DFT results

crystal; space group; case; theory; surface energy [J/m²]
Ca4Rh7As6; Im-3m; (100) surface; r2SCAN; 1.42